First-principles data

## beta-SnF<sub>2</sub> in P2<sub>1</sub>2<sub>1</sub>2<sub>1</sub>
DFT (PBEsol) results
electron effective mass: 0.66 m₀

## MgZn<sub>2</sub>O<sub>3</sub> in P6<sub>3</sub>mc, (10-10) in-plane biaxial strain of +3%, no out-of-plane cell relaxation
DFT (PBE) results
remark: doubtful: the differences between the cells may be largely numerical noise or rounding
electron effective mass: 0.20 m₀

## SiO<sub>2</sub> in Cc, uniaxially strained by -4.5% along [100]
DFT (PBEsol) results
electron effective mass: 0.55 m₀
experimental value: SiO2 (amorphous): electron mass = 0.5 m_e (film, tunnelling effective mass, thermally grown thin oxide, Fowler-Nordheim tunnelling)

## YAl<sub>3</sub>O<sub>6</sub> in Cm, keeping the ScAl<sub>3</sub>O<sub>6</sub> lattice
vdW-DF results
electron effective mass: 0.57 m₀

## WSe<sub>3</sub> in P4/ncc
DFT (r2SCAN) results
electron effective mass: 0.72 m₀

## CeOSe in F-43m
DFT (LDA) results
remark: doubtful
electron effective mass: 3.59 m₀

## Ga<sub>2</sub>AlBAs<sub>4</sub> in Pm, uniaxially strained by -1.5% along [100]
MS2 results
electron effective mass: 0.21 m₀

## AlB<sub>3</sub>N<sub>4</sub> in Imm2
GFN1-xTB (tight binding) results
remark: doubtful: it relaxed to a cell whose proportions differ from the given one's by over 8%
electron effective mass: 1.22 m₀